First-principles data

With r²SCAN, we obtain for a Ga atom (bonded to 5 O; 2.43 Å from the defect) at interstitial H (charge -1; as a hydroxyl; nearest metals Ga at 2.3 Å, Ga at 2.4 Å, Ga at 2.6 Å, Ga at 3.0 Å and In at 3.3 Å) in indium gallium oxide (amorphous, 1 In per 2 Ga) (remark: such values missed their lab check; a learned potential made the glass; metals trap two of the electrons, and in HSE06 such forms are almost never as stable as charge +1) a nuclear quadrupole coupling constant C_Q of ⁷¹Ga of -10.6 MHz and an asymmetry parameter η of the electric field gradient tensor of 0.79.
With LAK on r2SCAN geometries, we obtain for a Ga atom (bonded to 4 O; 2.91 Å from the defect) at interstitial H (charge -1; as H on metal; nearest metals In at 1.8 Å, Ga at 2.5 Å, Ga at 2.7 Å, Ga at 2.9 Å and Ga at 3.0 Å) in indium gallium oxide (amorphous, 1 In per 5 Ga) (remark: such values missed their lab check; a learned potential made the glass; usually not the lowest form at this charge) a nuclear quadrupole coupling constant C_Q of ⁷¹Ga of 10.8 MHz.